{"compound": "Ga3CuTi3", "space_group": "C2/m, monoclinic", "method": "DFT-r2SCAN", "stiffness coefficient c44 [GPa]": 118, "stiffness coefficient c55 [GPa]": 76.7, "stiffness coefficient c66 [GPa]": 65.9, "stiffness coefficient c15 [GPa]": 1.0, "stiffness coefficient c25 [GPa]": 6.7, "stiffness coefficient c35 [GPa]": 0.1}
{"compound": "CrLi2O2F", "space_group": "P-3m1, trigonal", "method": "r²SCAN+U", "splitting between the top valence band and the next same-spin band [eV]": 0.05}
{"compound": "Ca3Ag2Ga9", "space_group": "Immm", "method": "DFT-r2SCAN", "remark": "metallic, and in good metals electrons carry most of the heat", "ratio of bulk to shear moduli (K/G)": 1.51, "longitudinal wave speed c_L [km s⁻¹]": 4.59, "shear sound velocity [km s⁻¹]": 2.72, "mean sound velocity v_m [km s⁻¹]": 3.01, "characteristic Debye temperature Θ [K]": 335, "minimum lattice thermal conductivity [W/m·K]": 0.78}
{"compound": "OsGaSrO5", "space_group": "C2/c, monoclinic", "method": "DFT-r2SCAN", "CBM effective mass [m_e]": 1.70}
{"compound": "ZnV3O13P3", "space_group": "P2_1/m, monoclinic", "method": "r²SCAN+U shifted to the HSE06 gap", "index of refraction at 589 nm for light polarized 23° from the c-axis": 1.81, "n (E ∥ b, λ = 589 nm)": 1.81, "index of refraction at 34° to the a-axis for a wavelength of 589 nm": 1.88}
{"compound": "SrIn3", "space_group": "P63/mmc", "method": "DFT-r2SCAN", "g(E_F) [per eV per atom]": 0.57}
{"compound": "InZn2Ba5", "space_group": "I4/mcm, tetragonal", "method": "DFT-r2SCAN", "ρλ figure of merit along the worst transport axis [×10⁻¹⁶ Ω m²]": 115, "transport spin polarization [%]": 24}
{"compound": "TlBeScS3", "space_group": "Cmcm", "method": "DFT-r2SCAN", "V_zz(Tl) [×10²¹ V/m²]": -4.18, "asymmetry parameter η of the Tl EFG tensor": 0.80, "V_zz(Be) [×10²¹ V/m²]": -0.27, "asymmetry parameter η of the Be EFG tensor": 0.46, "magnitude of the Be quadrupole coupling constant [MHz]": 0.348, "highest ν_NQR(Be) [MHz]": 0.180}
{"compound": "Y8PtP3Se4", "space_group": "R-3m", "method": "DFT-r2SCAN", "g(E_F) [per eV per atom]": 0.58}
{"compound": "C11H14N2OS", "space_group": "P-1, triclinic", "method": "r²SCAN+rVV10 shifted to the HSE06 gap", "direct optical absorption onset E_onset at 1 μm⁻¹ [eV]": 4.16, "theoretical energy difference ΔE (absorption onset minus band gap) [eV]": 0.04, "direct optical absorption onset E_onset at 10 μm⁻¹ [eV]": 4.60, "direct-transition absorption coefficient α(589 nm) [per μm]": 0.00, "limiting efficiency of a 0.5-micrometre-thick solar cell based on the direct absorption spectrum [%]": 0.0}
{"compound": "dimorphite (As4S3)", "space_group": "Pnma", "method": "r²SCAN+rVV10", "m_h* (∥ c) [m_e]": 0.79, "b-axis hole effective mass [m_e]": 1.2, "effective hole mass parallel to a [m_e]": 5.8}
{"compound": "AlZn2Ag5", "space_group": "Pbam, orthorhombic", "method": "DFT-r2SCAN", "theoretical bandgap [eV]": 0.0}